InGa2SbAs2 (P3m1), (11-20) surface, 6.4 Å film / hybrid DFT (HSE06) / calculated band gap: 0.87 eV